Formula  Space group  System  Method  Remark  Result
m-HfO2  -  N_O-V_O pair, on the O site with 4 Hf neighbours at a mean 2.20 Å and the O site with 4 Hf neighbours at a mean 2.20 Å, net spin 0 μB at charge -1 and 1 μB at charge -2, in a metastable form at charge -2  DD-r²SCAN  the pair isn't bound at some charges; such values missed their lab check  Franck–Condon relaxation energy in charge state -1 after a vertical transition from charge state -2 0.82 eV; electron–phonon coupling strength (Huang–Rhys factor) in charge state -1, from the geometry of charge state -2 22; effective phonon energy at charge -1, -1/-2 configuration coordinate 29 meV; effective phonon energy at charge -2, -1/-2 configuration coordinate 28 meV
anatase TiO2  -  Sc_Ti center, net spin 0 μB at charge +1 and 1 μB at charge 0  DD-r²SCAN  the same atoms are lower as another defect; the spin is unsure; may be a broken-symmetry spin state; from an extrapolated curve; such values missed their lab check  Franck–Condon relaxation energy in charge state +1 after a vertical transition from charge state 0 1.19 eV; electron–phonon coupling strength (Huang–Rhys factor) in charge state +1, from the geometry of charge state 0 27
α-quartz SiO2  P3221  N on O's site next to interstitial Li, net spin 1 μB at charge +1 and 0 μB at charge 0  DD-r²SCAN  such values missed their lab check  Franck–Condon relaxation energy in charge state +1 after a vertical transition from charge state 0 1.43 eV; electron–phonon coupling strength (Huang–Rhys factor) in charge state +1, from the geometry of charge state 0 26; effective phonon energy at charge +1, +1/0 configuration coordinate 48 meV; Franck–Condon relaxation energy in charge state 0 after a vertical transition from charge state +1 1.48 eV; electron–phonon coupling strength (Huang–Rhys factor) in charge state 0, from the geometry of charge state +1 24; effective phonon energy at charge 0, +1/0 configuration coordinate 53 meV
hexagonal La2O3  P-3m1  Co_La center, net spin 6 μB at charge +2 and 5 μB at charge +1  HISS  the same atoms are lower as another defect; the spin is unsure; a lower electronic state was found; such values missed their lab check  Franck–Condon relaxation energy in charge state +2 after a vertical transition from charge state +1 1.15 eV; electron–phonon coupling strength (Huang–Rhys factor) in charge state +2, from the geometry of charge state +1 42; effective phonon energy at charge +2, +2/+1 configuration coordinate 23 meV; Franck–Condon relaxation energy in charge state +1 after a vertical transition from charge state +2 1.24 eV; electron–phonon coupling strength (Huang–Rhys factor) in charge state +1, from the geometry of charge state +2 41; effective phonon energy at charge +1, +2/+1 configuration coordinate 26 meV
4H-SiC  -  V_C-H_i pair, on the quasi-cubic site of C, net spin 0 μB at charge +1 and 1 μB at charge 0  r2SCAN meta-GGA  such values missed their lab check  Franck–Condon relaxation energy in charge state +1 after a vertical transition from charge state 0 0.43 eV; electron–phonon coupling strength (Huang–Rhys factor) in charge state +1, from the geometry of charge state 0 7.9; effective phonon energy at charge +1, +1/0 configuration coordinate 48 meV; Franck–Condon relaxation energy in charge state 0 after a vertical transition from charge state +1 0.41 eV; electron–phonon coupling strength (Huang–Rhys factor) in charge state 0, from the geometry of charge state +1 7.5; effective phonon energy at charge 0, +1/0 configuration coordinate 47 meV
ordered Hf0.5Zr0.5O2  Pc  Y_Zr center, net spin 2 μB at charge +1 and 1 μB at charge 0  DD-r²SCAN  the same atoms are lower as another defect; from an extrapolated curve; such values missed their lab check  Franck–Condon relaxation energy in charge state +1 after a vertical transition from charge state 0 1.11 eV; electron–phonon coupling strength (Huang–Rhys factor) in charge state +1, from the geometry of charge state 0 31
beta-Si3N4  P63/m  Ge on Si's site next to interstitial H, net spin 1 μB at charge 0 and 0 μB at charge -1  HISS  it has rearranged away from the named sites; one charge is never the lowest (negative U); such values missed their lab check  Franck–Condon relaxation energy in charge state 0 after a vertical transition from charge state -1 1.14 eV; electron–phonon coupling strength (Huang–Rhys factor) in charge state 0, from the geometry of charge state -1 29; effective phonon energy at charge 0, 0/-1 configuration coordinate 35 meV; Franck–Condon relaxation energy in charge state -1 after a vertical transition from charge state 0 1.28 eV; electron–phonon coupling strength (Huang–Rhys factor) in charge state -1, from the geometry of charge state 0 32; effective phonon energy at charge -1, 0/-1 configuration coordinate 35 meV
AlN  -  Cr_Al center, net spin 4 μB at charge -1 and 5 μB at charge -2  HISS  such values missed their lab check  Franck–Condon relaxation energy in charge state -1 after a vertical transition from charge state -2 0.80 eV; electron–phonon coupling strength (Huang–Rhys factor) in charge state -1, from the geometry of charge state -2 14; effective phonon energy at charge -1, -1/-2 configuration coordinate 49 meV; Franck–Condon relaxation energy in charge state -2 after a vertical transition from charge state -1 0.76 eV; electron–phonon coupling strength (Huang–Rhys factor) in charge state -2, from the geometry of charge state -1 14; effective phonon energy at charge -2, -1/-2 configuration coordinate 45 meV